Simulation summary

InNi2Ti2 in P42/mnm, (100) surface by the study of adsorption in HSE06 (starting from r2SCAN's structures) → E_ads(N) from HSE06 -2.12 eV, E_ads(O) from HSE06 -2.69 eV, ΔΔE_ads(N − O) from HSE06 hybrid DFT 0.565 eV